Simulation summary

| crystal | system | functional | remark | quadrupole coupling C_Q of ¹⁷O [MHz] |
|---|---|---|---|---|
| a-Ga-Zn-O (cation ratio Ga:Zn = 2:1) | O atom (bonded to 2 Ga and 2 Zn at 1.86 to 2.07 Å), defect-free, quenched sample 3 | HSE06 on r²SCAN geometries | such values missed their lab check; a learned potential made the glass | -2.64 |